First-principles data

* orthorhombic BaTeI in Immm, orthorhombic, (010) slab, 6.5 Å film: r2SCAN E_vac − E_VBM 5.25 eV
* tetragonal Pb5SSe2Te2 in I4mm, tetragonal, (100) slab, 9.3 Å film: PBEsol E_vac − E_VBM 4.47 eV
* HfS2 in R-3m, sheet, 2 layers: LDA E_vac − E_VBM 6.51 eV
* monoclinic AuBiO2 in P21/m, monoclinic, (110) slab, 9.2 Å film: r2SCAN E_vac − E_VBM 5.91 eV